Crystal; Symmetry; Case; Theory; Remark; Result
hexagonal ZrAl2; P6/mmm, no. 191; -4.5% uniaxial strain along [1-100]; vdW-DF3-opt2; -; "DOS near E_F (about ±0.2 eV) 0.373 states/eV per atom; mean Fermi speed 6.401 10⁵ m/s; uniaxial stress (+ tensile, − compressive) -9.316 GPa"
tetragonal RhCu2Al3; P4/mmm, no. 123; -; vdW-DF-C09; -; DOS near E_F (about ±0.2 eV) 0.351 states/eV per atom
hexagonal BaPt3Si2; P6/mmm, no. 191; on the lattice of BaPt3Ge2; r2SCAN meta-GGA; doubtful; DOS near E_F (about ±0.2 eV) 0.546 states/eV per atom
Ta3Pd2; I4/mmm; -; DFT-LDA; -; DOS near E_F (about ±0.2 eV) 0.676 states/eV per atom
orthorhombic Zr2CoIr3In2; C222, no. 21; +3% biaxial strain in the (010) plane; DFT-LDA; -; "DOS near E_F (about ±0.2 eV) 0.500 states/eV per atom; spin polarization around the Fermi energy 10.77 %; largest atomic spin magnetic moment 0.482 μ_B"
Ge5C; P3m1; -; MS-PBEl; -; DOS near E_F (about ±0.2 eV) 0.068 states/eV per atom
tetragonal TaNb5Ir2; I4/mmm, no. 139; -; HSE06 hybrid DFT; -; "DOS near E_F (about ±0.2 eV) 0.684 states/eV per atom; c11 333.0 GPa; c12 201.9 GPa; c13 171.1 GPa; c33 354.3 GPa; c44 68.13 GPa"
cubic ZrAu2Ga; Fm-3m, no. 225; on the lattice of ZrCu2Ga; DFT (PBEsol); -; "DOS near E_F (about ±0.2 eV) 0.301 states/eV per atom; free-carrier plasma energy averaged over all directions 6.074 eV; ρ_0λ averaged over transport directions 11.79 10⁻¹⁶ Ω m²"
tetragonal Zr5Co; P4/mmm, no. 123; +3% shear strain between [100] and [001]; HSE06 hybrid DFT; -; "DOS near E_F (about ±0.2 eV) 0.786 states/eV per atom; strain energy per atom 2.887 meV atom⁻¹; shear stress 1.544 GPa"
tetragonal In2SnPb; I-4m2, no. 119; -2% uniaxial strain along [010]; DFT-LDA; -; "DOS near E_F (about ±0.2 eV) 0.508 states/eV per atom; strain energy per atom 0.543 meV atom⁻¹; uniaxial stress (+ tensile, − compressive) -0.474 GPa"
tetragonal Y3IrZn2; P4/mmm, no. 123; -; WC; -; DOS near E_F (about ±0.2 eV) 0.677 states/eV per atom
tetragonal Al4NPAs2; P-42m, no. 111; -; DFT (PBEsol); -; "DOS near E_F (about ±0.2 eV) 0.037 states/eV per atom; Voigt–Reuss–Hill shear modulus 49.23 GPa; E_VRH 125.9 GPa; c11 140.4 GPa; c12 71.59 GPa; c13 72.09 GPa"
orthorhombic NbMoS4; Amm2, no. 38; -; r²SCAN+D3(BJ); -; DOS near E_F (about ±0.2 eV) 0.442 states/eV per atom
trigonal Cu3AuInSn; P3m1, no. 156; -; DFT-LDA; -; DOS near E_F (about ±0.2 eV) 0.336 states/eV per atom
cubic CaPt4Ag; F-43m, no. 216; -; r2SCAN meta-GGA; -; "DOS near E_F (about ±0.2 eV) 0.528 states/eV per atom; free-carrier plasma energy averaged over all directions 4.646 eV; ρ_0λ averaged over transport directions 13.59 10⁻¹⁶ Ω m²"
hexagonal Sc2ZrO; P63/mmc, no. 194; -; vdW-DF3-opt1; -; DOS near E_F (about ±0.2 eV) 0.779 states/eV per atom
cubic Lu4O; Pm-3m, no. 221; -; WC; -; DOS near E_F (about ±0.2 eV) 1.214 states/eV per atom
cubic SnRuGe; F-43m, no. 216; -; revTPSS; -; "DOS near E_F (about ±0.2 eV) 0.776 states/eV per atom; mean Fermi speed 4.883 10⁵ m/s"
tetragonal Hf2CuIn; P4/mmm, no. 123; -; HISS; -; "DOS near E_F (about ±0.2 eV) 0.395 states/eV per atom; mean Fermi speed 3.194 10⁵ m/s; Voigt–Reuss–Hill shear modulus 39.11 GPa; E_VRH 105.8 GPa; c11 159.3 GPa; c12 88.60 GPa"
cubic TaNi2In; Fm-3m, no. 225; -; r²SCAN+rVV10; -; "DOS near E_F (about ±0.2 eV) 0.531 states/eV per atom; mean Fermi speed 3.914 10⁵ m/s"
CuAg4In3; P-6m2; on the lattice of AuAg4In3; MS-B86bl; doubtful; DOS near E_F (about ±0.2 eV) 0.383 states/eV per atom
L12 NbRu3; -; +2% uniaxial strain along [001]; SCAN+rVV10; -; "DOS near E_F (about ±0.2 eV) 1.017 states/eV per atom; mean Fermi speed 5.112 10⁵ m/s; strain energy per atom 5.067 meV atom⁻¹; uniaxial stress (+ tensile, − compressive) 5.818 GPa"
tetragonal Zr2Ti2GeSi; P4mm, no. 99; +1% biaxial strain in the (001) plane; LDA (VWN); -; DOS near E_F (about ±0.2 eV) 0.907 states/eV per atom
cubic Ba2RuZnO6; Fm-3m, no. 225; +2% uniaxial strain along [111]; DFT (PBEsol); not the ground state; "DOS near E_F (about ±0.2 eV) 0.517 states/eV per atom; spin polarization around the Fermi energy 87.41 %; largest atomic spin magnetic moment 1.029 μ_B; strain energy per atom 3.044 meV atom⁻¹; uniaxial stress (+ tensile, − compressive) 3.762 GPa"
rhombohedral TiZrC2; R-3m, no. 166; -; LAK; -; DOS near E_F (about ±0.2 eV) 0.127 states/eV per atom
rhombohedral SrVO2; R-3m, no. 166; on the lattice of CaVO2; MS-B86bl; -; "DOS near E_F (about ±0.2 eV) 0.734 states/eV per atom; mean Fermi speed 0.597 10⁵ m/s; spin polarization around the Fermi energy 92.09 %; largest atomic spin magnetic moment 2.499 μ_B"
rhombohedral Lu2BiTe; R-3m, no. 166; -; MS-PBEl; -; "DOS near E_F (about ±0.2 eV) 0.383 states/eV per atom; mean Fermi speed 6.802 10⁵ m/s"
Nb2Co3Al; Cmmm; -; OFR2; -; DOS near E_F (about ±0.2 eV) 0.994 states/eV per atom
hexagonal Sc2AlN; P63/mmc, no. 194; -; HSE06 hybrid DFT; -; "DOS near E_F (about ±0.2 eV) 0.423 states/eV per atom; Voigt–Reuss–Hill shear modulus 86.54 GPa; E_VRH 207.9 GPa; c11 232.9 GPa; c12 60.57 GPa; c13 53.42 GPa"
ScZrIn; P63/mmc; -; WC; -; DOS near E_F (about ±0.2 eV) 1.434 states/eV per atom
tetragonal HfZr2Cu; P4/mmm, no. 123; +1.6% biaxial strain in the (001) plane; DFT (PBEsol); -; "DOS near E_F (about ±0.2 eV) 0.909 states/eV per atom; mean Fermi speed 2.967 10⁵ m/s; strain energy per atom 4.215 meV atom⁻¹; average in-plane stress (σ_xx + σ_yy)/2 (tensile > 0) 1.964 GPa"
hexagonal Zr5Zn; P-62m, no. 189; +0.75% shear strain between [1-100] and [11-20]; DFT (PBEsol); -; "DOS near E_F (about ±0.2 eV) 0.971 states/eV per atom; strain energy per atom 0.172 meV atom⁻¹; shear stress 0.343 GPa"